Simulation summary

Task: estimate the DFT (r2SCAN) result for Li3Rh2Al4 [P-3m1].
Answer: shortest Li–Al distance 2.54 Å, Li–Li nearest-neighbor distance 2.55 Å and shortest Rh–Al distance 2.56 Å

Q: What does DFT (r2SCAN) give for Ta4Nb3Fe [P4/mmm]?
A: The ε2^inter(3 eV) is 16 and the ε2^inter(5 eV) is 17.

Q: What does DFT (r2SCAN) give for Sr3Pd2Al4 [C2/m]?
A: The elastic stiffness constant C11 is 70.5 GPa, the elastic stiffness constant C12 is 30.6 GPa, the elastic stiffness constant C13 is 35.3 GPa, the elastic stiffness constant C22 is 90.0 GPa, the elastic stiffness constant C23 is 37.8 GPa and the elastic stiffness constant C33 is 77.8 GPa.

Q: What does r2SCAN+U give for EuCrF5 [P21/c]?
A: The computed insulating-spin bandgap is 7.66 eV.

Q: What does r2SCAN+U give for Rb3Mg2PuCl9 [P-3m1]?
A: The occupation n_3p per Cl atom is 5.7 and the centroid of the occupied Cl 3p PDOS (E_VBM = 0) is -5.92 eV.

Q: What does DFT (r2SCAN) give for Y3Zn2Al [P4/mmm]?
A: The plasma energy is 3.49 eV, the Fermi-surface rms average of vF is 3.86 ×10⁵ m/s, the electrical resistivity times electron MFP is 17.5 ×10⁻¹⁶ Ω m², the lowest plasma frequency ωp is 3.34 eV, the Drude plasma energy (maximum over directions) is 3.57 eV and the product of resistivity and electron mean free path along the most favourable axis is 16.0 ×10⁻¹⁶ Ω m².

Q: What does DFT (r2SCAN) give for MgRuGa [Cmcm]?
A: The K0 is 75 GPa.

Q: What does DFT (r2SCAN) give for Bi2IrO6 [P42/mnm]?
A: The avg. Bader charge (Bi) is 2.12 e, the avg. Bader charge (Ir) is 2.11 e and the avg. Bader charge (O) is -1.06 e.